Calculated properties

HSE06 on r2SCAN+rVV10 geometries predicts that Hf0.5Zr0.5O2:Er (Pca2₁, 6.25% cation-site substitution, 1.56% of O sites vacant for charge balance) ((111) film at 0% biaxial strain, one quasi-random Hf15Zr15Er2O63 cell, lowest unconstrained path found for polarization reversal in 32 formula units) (remark: 4f levels left out) has a computed VBM–CBM gap (at the transition state) of 5.4 eV.
HSE06 on r2SCAN+rVV10 geometries gives a bilayer of GaSe-type Ga2SSe (Se-Ga-Ga-S from the bottom) on PtSe2 in AbC BccB stacking (sites lettered from the bottom, anions in capitals, strained to a common lattice) (remark: not checked against measurements) a computed VBM–CBM gap of 1.9 eV.